| Crystal | Space group | Method | Remark | Result |
|---|---|---|---|---|
| Au₃Y₂La | #11 | r2SCAN | - | ΔEf -0.93 eV atom⁻¹ |
| LaOCl on WSi2N4 | - | r2SCAN+rVV10 | - | interface binding energy 15.0 meV/Å²; separation between the two sheets 3.26 angstrom; dipole-induced potential step at the interface 0.0103 eV |
| Sb(0001) deposited on HfSiO₄(101) | - | r2SCAN+rVV10 | - | separation between the metal and substrate slabs 2.73 angstrom |
| Fm-3m LaTe(100) on R-3m CdCN2(01-12) | - | r2SCAN+rVV10 | - | shortest nearest-neighbour distance across the interface 2.42 angstrom; interfacial dipole shift -0.346 eV |
| BaI₂(100) (Pnma)/HfO₂(110) (Fm3̄m) stack | - | r2SCAN+rVV10 with HSE06 band edges | - | VBM of BaI₂ relative to HfO₂ -0.733 eV; CBM of BaI₂ relative to HfO₂ -2.27 eV |
| In₀.₉₃₇₅Ga₀.₀₆₂₅As₀.₅₆₂₅Sb₀.₄₃₇₅/Al₀.₁₈₇₅Ga₀.₈₁₂₅Sb heterostructure, coherently strained to (110)-oriented InP₀.₅Sb₀.₅ | - | HSE06 with spin–orbit coupling | - | CBM of Al₀.₁₈₇₅Ga₀.₈₁₂₅Sb relative to In₀.₉₃₇₅Ga₀.₀₆₂₅As₀.₅₆₂₅Sb₀.₄₃₇₅ 0.665 eV; VBM of In₀.₉₃₇₅Ga₀.₀₆₂₅As₀.₅₆₂₅Sb₀.₄₃₇₅ relative to Al₀.₁₈₇₅Ga₀.₈₁₂₅Sb -0.185 eV; computed band gap of In₀.₉₃₇₅Ga₀.₀₆₂₅As₀.₅₆₂₅Sb₀.₄₃₇₅ 0.0811 eV; computed band gap of Al₀.₁₈₇₅Ga₀.₈₁₂₅Sb 0.561 eV |
| Ta₂GaC(0001) (P6₃/mmc)/Zr₃O(0001) (R3̄c) interface | - | r2SCAN+rVV10 | - | interfacial work of separation 4.60 J/m2; shortest nearest-neighbour distance across the interface 2.80 angstrom; junction contact potential 0.636 eV |
| C2/m Ga2O3(100) on Fd-3m ZnGa2O4(100) | - | r2SCAN+rVV10 | - | interfacial work of separation 1.25 J/m2; shortest nearest-neighbour distance across the interface 1.85 angstrom; interfacial dipole shift 0.476 eV |
| Ti(0001) (P6₃/mmc)/GaSe(0001) (P6₃/mmc) interface | - | r2SCAN+rVV10 | this method failed a lab check: work of separation | interfacial work of separation 2.04 J/m2 |
| Pd(110) (Fm3̄m)/ZnSnAs₂(110) (I4̄2d) interface | - | r2SCAN+rVV10 with HSE06 band edges | this method failed a lab check: a barrier's change between two metals on one substrate | barrier height ΦBn 0.312 eV; barrier height ΦBp 0.331 eV |
| ζ-Ti₄N₃ | - | r2SCAN | - | ΔEf -1.75 eV atom⁻¹ |
| R-3 ZnPdF6(01-12) on P63mc ZnO(10-10) | - | r2SCAN+rVV10 with HSE06 band edges | - | VBM of ZnPdF₆ relative to ZnO -2.48 eV; CBM of ZnPdF₆ relative to ZnO -1.10 eV |
| Rh(100) (Fm3̄m)/AgGaS₂(101) (I4̄2d) interface | - | r2SCAN+rVV10 | - | shortest nearest-neighbour distance across the interface 2.24 angstrom; interfacial dipole shift -0.0620 eV |
| WC(101̄0) (P6̄m2)/BaPbO₃(121) (Imma) interface | - | r2SCAN+rVV10 | - | shortest nearest-neighbour distance across the interface 1.31 angstrom; interfacial dipole shift -0.0529 eV |
| As₂O₅(100) (P2₁2₁2₁)/Ca₄P₂O(110) (I4/mmm) interface | - | r2SCAN+rVV10 | - | interfacial work of separation 2.19 J/m2; shortest nearest-neighbour distance across the interface 2.20 angstrom; interfacial dipole shift 3.40 eV |
| ZnSe(111)A (F4̄3m)/InSe(0001) (R3m) interface | - | r2SCAN+rVV10 | - | interfacial work of separation 0.358 J/m2; shortest nearest-neighbour distance across the interface 2.93 angstrom; interfacial dipole shift 0.494 eV |
| Hf₃Te₂(001) (I4/mmm)/Mg(101̄0) (P6₃/mmc) interface | - | r2SCAN+rVV10 | - | interfacial work of separation 0.540 J/m2; shortest nearest-neighbour distance across the interface 2.94 angstrom; junction contact potential 0.572 eV |
| Cr₂AlC(0001) (P6₃/mmc)/CdS(0001)A (P6₃mc) interface | - | r2SCAN+rVV10 with HSE06 band edges | this method failed a lab check: a barrier's change between two metals on one substrate | barrier height ΦBn 0.432 eV; barrier height ΦBp 1.76 eV |
| Rb₂O(111) (Fm3̄m)/GaAs(111)B (F4̄3m) stack | - | r2SCAN+rVV10 with HSE06 band edges | - | VBM of Rb₂O relative to GaAs -0.776 eV; CBM of Rb₂O relative to GaAs 0.665 eV |
| Gd on top of AlP(110) | - | r2SCAN | - | specific interfacial energy -2.22 J/m2 |
| F-43m CdS(110) on I-42d ZnGeAs2(110) | - | r2SCAN+rVV10 | - | interfacial work of separation 1.35 J/m2; shortest nearest-neighbour distance across the interface 2.33 angstrom; interfacial dipole shift 0.0178 eV |
| InOF(101) (Fddd)/FeSi(110) (P2₁3) stack | - | r2SCAN+rVV10 with HSE06 band edges | - | VBM of InOF relative to FeSi -2.43 eV; CBM of InOF relative to FeSi -0.740 eV |
| Al(111) (Fm3̄m)/Ta₃S₂(010) (Aem2) interface | - | r2SCAN+rVV10 | - | interfacial work of separation 0.565 J/m2; shortest nearest-neighbour distance across the interface 2.43 angstrom; junction contact potential -0.766 eV |
| SrTiO₃(110) (Pm3̄m)/Ga₂AsP(100) (P4̄m2) [zincblende (110)] interface | - | r2SCAN+rVV10 | - | interfacial work of separation 1.27 J/m2; shortest nearest-neighbour distance across the interface 1.97 angstrom; interfacial dipole shift -1.48 eV |
| CuAu₃(110) (Pm3̄m)/CdP₂(100) (Pna2₁) interface | - | r2SCAN+rVV10 | this method failed a lab check: work of separation | interfacial work of separation 1.65 J/m2 |
| In(110) (I4/mmm)/CaSc₂O₄(001) (Pnma) interface | - | r2SCAN+rVV10 | this method failed a lab check: work of separation | interfacial work of separation 0.784 J/m2 |
| K(100) (Im3̄m)/KYS₂(101̄4) (R3̄m) interface | - | r2SCAN+rVV10 | - | shortest nearest-neighbour distance across the interface 3.18 angstrom; interfacial dipole shift -0.149 eV |
| Ru(0001) (P6₃/mmc)/Sb₂Te₂Se(0001) (R3̄m) interface | - | r2SCAN+rVV10 | - | shortest nearest-neighbour distance across the interface 2.58 angstrom; interfacial dipole shift 0.826 eV |
| CuScS₂(112̄0) (P3m1)/Ba₂ZnSb₂(110) (Ibam) interface | - | r2SCAN+rVV10 | - | interfacial work of separation 0.774 J/m2; shortest nearest-neighbour distance across the interface 2.64 angstrom; interfacial dipole shift 1.48 eV |
| CaSe(100) (Fm3̄m)/Xe(100) (Fm3̄m) stack | - | r2SCAN+rVV10 with HSE06 band edges | - | VBM of CaSe relative to Xe 3.43 eV; CBM of CaSe relative to Xe -0.698 eV |
| TaGe₂(101̄0) (P6₂22)/Pd(100) (Fm3̄m) interface, fit 4 | - | r2SCAN+rVV10 | - | interfacial work of separation 3.87 J/m2; shortest nearest-neighbour distance across the interface 2.35 angstrom; junction contact potential -1.12 eV |
| SrTe(100) (Fm3̄m)/BaZrO₃(100) (Pm3̄m) stack | - | r2SCAN+rVV10 with HSE06 band edges | - | VBM of SrTe relative to BaZrO₃ 2.84 eV; CBM of SrTe relative to BaZrO₃ 0.355 eV |